First-principles data

compound & symmetry & method & D(E) averaged from about 0.4 eV below to about 0.4 eV above EF [states/eV per atom] \\
\hline
Nb7Ni & R-3m & DFT-HSE06 & 0.769 \\